Simulation summary

Task: estimate the HSE result for the yttrium nickel mercury germanide YNiHgGe2 (space group I-4m2, tetragonal).
Answer: lowest optical phonon frequency at Γ (imaginary shown as negative) 33.29 cm-1

Task: estimate the r2SCAN+D3(BJ) result for MgThI6 (space group P-31m).
Answer: electron band mass 1.13 m_0

Task: estimate the WC result for the rubidium gold hydride Rb2AuH5 (space group I4mm, tetragonal) (+3.6% biaxial strain in the (001) plane, other dimensions held).
Answer: strain energy 5.205 meV atom⁻¹ and ⟨σ_∥⟩ (tension positive) 1.110 GPa

Task: estimate the GGA-PBEsol result for the lanthanum zirconium nitride LaZr3N4 (space group Pm-3m, cubic).
Answer: volume 13.3 Å^3/atom